[r²SCAN-D4//ωB97X-D3(BJ)] electron-impact cracking of Si3H8 gas to SiH(SiH3)2⁺ + H + 2e⁻ (remark: not checked against measurements): thermochemical threshold energy at 0 K = 11.05 eV